First-principles data

clean Ru(0001) compared with amorphous SiO₂ with an OH density of 4.1 nm⁻², initial uptake of dicobalt hexacarbonyl tert-butylacetylene with no inhibitor, p_precursor = 10 Pa / transition-state theory on r²SCAN+rVV10 (no better than guessing on published processes) (remark: this method missed its lab check on sticking probabilities; first steps on ideal surfaces, not a film's selectivity; one patch of a glass that a learned potential made; the limits are for a further step that takes 1 s or no time; the slab has a lower form; this approach missed its lab check on selectivity; uptake on Ru(0001) may be too high; uptake on SiO2 may be too low) / lower bound on log10 of the ratio of uptake rates, Ru(0001) to SiO₂, at 150 °C 12.2 / lower bound on log10 of the ratio of uptake rates, Ru(0001) to SiO₂, at 250 °C 11.2 / upper limit of log10(R_Ru(0001)/R_SiO₂) for uptake at 150 °C 14.8 / upper limit of log10(R_Ru(0001)/R_SiO₂) for uptake at 250 °C 12.8